First-principles data

Hf2Ti2Al3 [Cmmm, #65], neutral Hf vacancy (V_Hf), 28-atom supercell, elemental reference states; r2SCAN; E_form 3.98 eV
Mo6MnTe6 [C2/m, #12], neutral Te antisite on the Mo site (Te_Mo) (site 2 of 3), 26-atom supercell, elemental reference states; HSE06 (remark: not the ground state; doubtful: it includes the strain energy of another functional's geometry); E_form 2.86 eV
Cu5Ge [R32, #155], neutral Ge vacancy (V_Ge), Cu-rich environment, 24 atoms per supercell; r2SCAN (remark: doubtful); E_form 1.36 eV
VRuCoPt [Pmmm, #47], neutral Ru antisite on the vanadium site (Ru_V), 32-atom supercell, elemental reference states; PBEsol; E_form 2.04 eV
NbW2MoS8 [Pmm2, #25], neutral W vacancy (V_W) (site 1 of 2), 24-atom supercell, elemental reference states; rSCAN (remark: doubtful: it includes the strain energy of another functional's geometry); E_form 6.54 eV
Ba2YZrO6 [C2/m], neutral O vacancy (4-fold site), 30-atom cell, from the pure elements; MACE-MPA-0 (machine-learned potential); E_form -0.51 eV
PbTe2 [Pa-3, #205], neutral Te vacancy (V_Te), Pb-rich environment, 24 atoms per supercell; r2SCAN+rVV10+SOC; E_form 0.62 eV
ZrPtGa [P63/mmc], neutral Ga vacancy, 36-atom cell, from the pure elements; PBEsol (remark: doubtful); E_form 2.56 eV
Ge7Si5C2 [R3m, #160], neutral C self-interstitial (C_i), 42-atom supercell, elemental reference states; PBEsol; E_form 1.97 eV
TiSi3O8 [C2], neutral Si vacancy (site 1 of 2), 24-atom cell, from the pure elements; PBEsol; E_form 16.34 eV
Sc6ZrS8 [Fm-3m, #225], neutral S vacancy (V_S) (5-fold site), 30-atom supercell, elemental reference states; PBEsol; E_form 3.96 eV
Ag2HfCl6, neutral Hf vacancy in a sheet, 36-atom cell, from the pure elements; r2SCAN+D3(BJ) (remark: doubtful: it includes the strain energy of another functional's geometry); E_form 10.73 eV